Computed values

formula, symmetry, case, method, remark, ΔHf [eV per atom]
orthorhombic Fe5PtPdNi3 intermetallic, "Amm2, #38", -, PET-OMat-S (machine-learned potential), -, -0.09
trigonal CsKCd2Sb2 (cesium potassium cadmium antimonide), "P-3m1, #164", -, DFT-r2SCAN, -, -0.52
tetragonal Ti2MoCu intermetallic, "P4/mmm, #123", -, DFT-r2SCAN, -, -0.14
Zr2Pt2Te2SSe5, Pm, -, MACE-MPA-0 (machine-learned potential), doubtful: it includes the strain energy of another functional's geometry, -0.79
tetragonal CoPtPdNi intermetallic, "I-4m2, #119", -, PET-OMat-S (machine-learned potential), -, -0.03
SbAsSSe2, Cm, -, rev-vdW-DF2, -, -0.24
tetragonal MgCu2SnTe4 (magnesium copper tin telluride), "P-42m, #111", -, DFT-HSE06, -, -0.44
tetragonal TiIrGa5 intermetallic, "P4/mmm, #123", -, r2SCAN+D3(BJ)-ATM+SOC, doubtful: it includes the strain energy of another functional's geometry, -0.41
trigonal Sc3HfSn2C2 (scandium hafnium tin carbide), "P3m1, #156", -, DFT-PBEsol, -, -0.80
InSn, Pmmn, -, rev-vdW-DF2, doubtful: it includes the strain energy of another functional's geometry, 0.00
monoclinic HfNbS2Te2, "P2/m, #10", "nanosheet, 1 layer", PET-MAD-S 1.6 (machine-learned potential), doubtful: it includes the strain energy of another functional's geometry, -1.10
CoPt3, Pm-3m, -, DFT-r2SCAN, doubtful, -0.14
rhombohedral Rb2KCu3P2 (rubidium potassium copper phosphide), "R-3m, #166", -, r2SCAN+D3(BJ), doubtful: it includes the strain energy of another functional's geometry, -0.35
Ti2TaNbC4, P4mm, -, DFT-r2SCAN, -, -0.92
MnGe4Se5, I4, -, DFT (LDA), doubtful: it includes the strain energy of another functional's geometry, -0.19
orthorhombic Y3Ir intermetallic, "Pnma, #62", -, optPBE-vdW, doubtful: it includes the strain energy of another functional's geometry, -0.62
monoclinic Cu2AgInP2O8, "C2/m, #12", -, DFT-PBEsol, -, -1.51
monoclinic Bi2Sb3GaTe9, "Cm, #8", -, DFT (LDA), doubtful: it includes the strain energy of another functional's geometry, -0.13
triclinic ReSeTe, "P-1, #2", "nanosheet, 1 layer", MS-B86bl, doubtful: it includes the strain energy of another functional's geometry, -0.23
cubic Hf4Ag3AuCu16 intermetallic, "P-43m, #215", -, MACE-MPA-0 (machine-learned potential), -, -0.17
tetragonal YZn2Ga2 intermetallic, "I4/mmm, #139", -, DFT-PBEsol, -, -0.45
rhombohedral Hf2S3 (hafnium sulfide), "R-3, #148", -, DFT-HSE06, doubtful: it includes the strain energy of another functional's geometry, -1.66
trigonal Fe3Co5 intermetallic, "P3m1, #156", -, DFT-r2SCAN, doubtful, 0.07
rhombohedral PdCu2Sn4 intermetallic, "R-3m, #166", -, rMS-RPBEl, doubtful: it includes the strain energy of another functional's geometry, -0.19
CaMgV4O10, Amm2, -, DFT-r2SCAN, -, -2.78
InGa2AlP4, P-42m, -, MACE-MPA-0 (machine-learned potential), -, -0.41
Pt2AgSe3, P-3m1, -, DFT-HSE06, -, -0.44
monoclinic MgBeSi2As2P2, "C2, #5", -, DFT-HSE06, -, -0.36
GaAl3PSb3, R3m, -, DFT-HSE06, doubtful: it includes the strain energy of another functional's geometry, -0.29
VMoRu, P4/nmm, -, DFT-HSE06, doubtful: it includes the strain energy of another functional's geometry, -0.20
monoclinic Cu2Sb2S5, "C2/m, #12", -, r2SCAN+D3(BJ)-ATM+SOC, -, -0.26
monoclinic Nb3VO8 (niobium vanadium oxide), "Pm, #6", -, DFT (LDA), doubtful: it includes the strain energy of another functional's geometry, -2.81